Simulation summary

- Na(110)/Ga-terminated Ti2GaC(0001) interface: r²SCAN+rVV10 work of separation 1.22 J m-2, metal–substrate work of adhesion Wa (not exceeding 2σ_metal) 0.526 J m-2, wetting angle 0 deg, interface spacing 2.15 angstrom